Calculated properties

compound  symmetry  method  volume per atom [Å³ per atom]
Y2SnGe  Pm  r²SCAN  25.2